α-cristobalite SiO2(101) with 4.9 single silanols per nm², band of the O-H stretch of weakly hydrogen-bonded OH bonded to Si (the lower in wavenumber of 2 such; one mode per cell) at the reacting site before the step O-HfI3* + H2S → O-HfI2(SH)* + HI (earlier: HfI4 binds at O-H and loses I as HI), 1.6 nm² cell by rev-vdW-DF2 (remark: not checked against measurements) -> IR intensity per cell from the dynamic dipole normal to the surface 130 km/mol
(0001)-oriented β-Si3N4 with 6.0 NH2 and 6.0 NH surface species per nm², band of the wag of NH2 bonded to Hf and Si (one mode per cell) at the reacting site before the step N-Hf(NH2)(NMe2)2* + NH3 → N-Hf(NH2)2(NMe2)* + HNMe2 (earlier: Hf(NMe2)4 binds at N-H and loses NMe2 as HNMe2, then NH3 replaces the grafted group's NMe2 with NH2, releasing HNMe2), 1.5 nm² cell by r2SCAN+rVV10 (remark: not checked against measurements) -> IR intensity per cell from the dynamic dipole normal to the surface 25 km/mol
amorphous InGaZnO4 with 6.9 OH/nm², band of the Ga-O stretch of OH bonded to Ga (one mode per cell) at the reacting site after the step O-AlCl2* + H2O → O-AlCl(OH)* + HCl (earlier: AlCl3 monomer binds at O-H and loses Cl as HCl), 1.2 nm² cell by r2SCAN+rVV10 (remark: not checked against measurements; one small patch, and a learned potential made the glass; noisy force constants; the product may have lower forms) -> IR intensity per cell from the dynamic dipole normal to the surface 6.1 km/mol
clean (2 × 1) Si(001) surface, band of the rock of NH2 bonded to Ge (one mode per cell) at the reacting site after the step NH3(g) → NH2* + H* (at neighbouring atoms of two dimers in one row (bare Ge and bare Ge)), 2.4 nm² cell by GGA-PBEsol (remark: not checked against measurements; the product may have lower forms; rough, from few k-points) -> per-cell infrared absorption intensity summed over x and y in the surface plane 61 km/mol
hydroxyl-covered monoclinic HfO2(001) with 7.6 bridged OH groups per nm², band of the O-H stretch of OH bonded to two Hf (the lower in wavenumber of 2 such; one mode per cell) at the reacting site after the step O-H* + O-MoO2Cl* → (O)2MoO2* + HCl (earlier: MoO2Cl2 binds at O-H and loses Cl as HCl), 1.1 nm² cell by rev-vdW-DF2 (remark: not checked against measurements; the product may have lower forms) -> IR intensity per cell from the dynamic dipole normal to the surface 7.6 km/mol
pristine Mo(110) slab, band of the rock of CH3 bonded to Ga and Mo (the lower in wavenumber of 2 such; one mode per cell) at the reacting site after the step GaMe3 → GaMe2* + Me*, 1.1 nm² cell by GGA-PBEsol (remark: not checked against measurements; the product may have lower forms) -> IR intensity per cell from the dynamic dipole normal to the surface 1.3 km/mol
bare Ru(0001), band of the rock of CH3 bonded to N (the highest in wavenumber of 3 such; one mode per cell) at the reacting site before the step NMe2* → MeN=CH2* + H* (earlier: NMe2 is adsorbed alone), 1.0 nm² cell by r2SCAN+rVV10 (remark: not checked against measurements) -> IR intensity per cell from the dynamic dipole normal to the surface 3.6 km/mol